r²SCAN+rVV10 gives ThICl₃ in C2/m a theoretical smallest direct gap including spin–orbit coupling (SOC) of 3.29 eV.